Computed values

monoclinic ordered Ge0.8Si0.2(100) surface (space group C2/m), film thickness: 17.1 Å, termination: H / SevenNet-0 (machine-learned potential) / surface energy γ relative to the bulk crystal and gas-phase H2 0.252 J/m²
β-Zn2V2O7 (space group C2/m), (110) surface, 10.1 Å film / PW91 / computed energy gap 2.34 eV